crystal	symmetry	system	theory	remark	result
Ta3W2N5	Amm2	neutral point defect Va_N (site 1 of 5), 50-atom supercell	DFT-PBEsol	-	density of states within about 0.4 eV of the Fermi level 0.302 states/eV per atom
(001)-oriented Au3Sn2Sb surface	C2/c	9.5 Å thick film	DFT-PBEsol	-	surface energy 0.71 J/m²
(001)-oriented Sr2Rh3Sb4 surface	Fmmm	13.3 Å thick film	DFT-HSE06	-	work function 3.61 eV
ordered In0.5Al0.5S	Ima2	-	HISS	-	mean electron mass 0.35 electron masses
(110)-oriented Ca2BiAs surface	P4/mmm	5.0 Å thick film	HSEsol	doubtful: it includes the strain energy of another functional's geometry	surface energy 0.48 J/m²
MoIr5	C2/m	-	DFT-PBEsol	-	density of states within about 0.2 eV of the Fermi level 0.722 states/eV per atom; shear modulus (Hill average) 233.7 GPa; Young's modulus (Hill average) 579.7 GPa; Poisson's ratio (Hill average) 0.240; longitudinal speed of sound in a polycrystal 5.758 km/s; transverse speed of sound in a polycrystal 3.367 km/s
(001)-oriented orthorhombic YFeO3 surface	-	7.7 Å thick film	DFT-HSE06	doubtful: the run may have ended in a false, metastable or unconverged electronic or spin state	ionization potential 5.19 eV
(100)-oriented GdCo2B2C surface	I4/mmm	3.5 Å thick film	DFT-PBEsol	-	mean distance to the nearest neighbour 1.781 Å; distance between the film's outermost nuclei 1.829 Å; shortest distance between two atoms 1.469 Å
AuCu2Zn	Pmm2	point defect Ag_Zn, 1 out of 8	DFT-PBEsol	-	density of states within about 0.4 eV of the Fermi level 0.290 states/eV per atom
(110)-oriented RuCo2Ni2Al5 surface	P4mm	6.2 Å thick film	DFT-PBEsol	-	density of states within about 0.2 eV of the Fermi level 0.566 states/eV per atom; largest spin moment on one atom 0.244 μB
AuAg14Bi	Amm2	neutral point defect Bi_Ag (site 5 of 7), 32-atom supercell	DFT-r2SCAN	-	density of states within about 0.4 eV of the Fermi level 0.256 states/eV per atom
(110)-oriented Rb2KOCl surface	Cmcm	15.8 Å thick film	PET-OMAD-S (machine-learned potential)	-	surface energy 0.24 J/m²